DFT results

## orthorhombic Ca<sub>5</sub>TaN<sub>4</sub>F<sub>2</sub> (space group Amm2)
hybrid DFT (HSE06) results
remark: doubtful: a missing or small moment may come from starting with too little spin, or none
density of states within about 0.4 eV of the Fermi level: 0.183 states/eV per atom